Computed values

CdSnZn<sub>2</sub>O<sub>4</sub> in P2/m, #10; vdW-DF2 (remark: doubtful: it includes the strain energy of another functional's geometry); formation energy -1.19 eV atom⁻¹